crystal	space group	expt.	theory	formation energy [eV/atom]
RbNa2GaO3	#63	-	r²SCAN	-1.8
CsNiAsO4	#148	-	r²SCAN+U	-1.7
CrFe2AlB4	#47	-	r²SCAN	-0.3
Zr2InGa	#123	-	r²SCAN	-0.5
Mn2Ni3Pt3	Pmmm	-	r²SCAN	-0.4
DyHo2YN4	#10	-	r²SCAN	-2.0
RuZnP	#62	-	r²SCAN	-0.4
Li2AgCaF8	C2/m	-	r²SCAN	-2.5
Sr2CuAuAs2	#187	-	r²SCAN	-1.0
CsSrAcBr6	#163	-	r²SCAN+rVV10	-2.2
Rb6IBr2Cl3	C2/m	-	r²SCAN+rVV10	-2.1
alpha-MoB2	#191	formation enthalpy = -96.2 kJ/mol (hexagonal, 298 K)	r²SCAN	-0.3
Fe5Sn(PO4)6	#146	-	r²SCAN+U	-2.2
Zr2MnSi2	P4/mbm	-	r²SCAN	-0.8
Ba2Mg3Ag2	#12	-	r²SCAN	-0.2
HS2IO8	P21/c	-	r²SCAN+rVV10	-1.0